At the PET-OMat-S (machine-learned potential) level, Ir<sub>3</sub>Fe [Pm-3m, cubic] (+1.5% uniaxial strain along [110]) shows a strain energy of 3.667 meV per atom and a uniaxial stress (+ tensile, − compressive) of 5.493 GPa.
At the PET-OMat-S (machine-learned potential) level, MnAlB [C2/m] (+2.4% biaxial strain in the (001) plane) shows a strain energy of 9.673 meV per atom and a mean in-plane stress σ<sub>∥</sub> (positive = tensile) of 5.994 GPa.
At the r²SCAN level, Cd<sub>2</sub>OTe [I-42d, tetragonal] (+0.75% biaxial strain in the (100) plane) shows a strain energy of 0.324 meV per atom and a mean in-plane stress σ<sub>∥</sub> (positive = tensile) of 0.317 GPa.
At the PET-MAD-S 1.6 (machine-learned potential) level, Ag<sub>5</sub>Pd<sub>4</sub> [Immm, orthorhombic] (-1.5% biaxial strain in the (100) plane) shows a strain energy of 4.064 meV per atom and a mean in-plane stress σ<sub>∥</sub> (positive = tensile) of -2.651 GPa.
At the r²SCAN level, BeHg4Te5 [I-4] (+2.4% biaxial strain in the (001) plane) shows a strain energy of 5.181 meV per atom and a mean in-plane stress σ<sub>∥</sub> (positive = tensile) of 1.054 GPa.
At the DFT-LDA level, SnBr<sub>2</sub> [Pnma, orthorhombic] (-3% uniaxial strain along [001]) shows a strain energy of 1.049 meV per atom and a uniaxial stress (+ tensile, − compressive) of -0.402 GPa.
At the GGA-PBEsol level, Ga<sub>2</sub>In<sub>3</sub>As<sub>3</sub>Sb<sub>2</sub> [I-4m2, tetragonal] (-0.8% uniaxial strain along [100]) shows a strain energy of 0.431 meV per atom and a uniaxial stress (+ tensile, − compressive) of -0.589 GPa.
At the PET-MAD-S 1.6 (machine-learned potential) level, Ag<sub>2</sub>Au<sub>4</sub>Y [I4/mmm, tetragonal] (+2% biaxial strain in the (001) plane, other dimensions held) shows a strain energy of 11.28 meV per atom and a mean in-plane stress σ<sub>∥</sub> (positive = tensile) of 4.412 GPa.
At the GGA-PBEsol level, Ga<sub>4</sub>B<sub>3</sub>As<sub>7</sub> [R3m, rhombohedral] (+2% biaxial strain in the (0001) plane, other dimensions held) shows a strain energy of 9.166 meV per atom and a mean in-plane stress σ<sub>∥</sub> (positive = tensile) of 3.782 GPa.
According to MACE-MPA-0 (machine-learned potential), CrN [P6<sub>3</sub>/mmc, hexagonal] (-3% uniaxial strain along [1-100], other dimensions held) has a strain energy of 8.628 meV per atom and a uniaxial stress (+ tensile, − compressive) of -12.57 GPa.
According to SOGGA, Mg3Pd4Ga2 [P-3m1] (+2.4% biaxial strain in the (0001) plane) (remark: doubtful) has a strain energy of 12.78 meV per atom.
According to r²SCAN, Be<sub>5</sub>Hg<sub>3</sub>S<sub>7</sub>Se [P3m1, trigonal] (+0.8% biaxial strain in the (10-10) plane) has a strain energy of 1.115 meV per atom and a mean in-plane stress σ<sub>∥</sub> (positive = tensile) of 1.248 GPa.